Simulation summary

With r2SCAN, we obtain for Rh2PtAl (Cmmm) an ε″ (interband, 0.5 eV) of 70, an ε″ (interband, 0.75 eV) of 56, an ε″ (interband, 1 eV) of 44, an ε″ (interband, 1.25 eV) of 32, an ε″ (interband, 1.5 eV) of 26 and an ε″ (interband, 2 eV) of 19.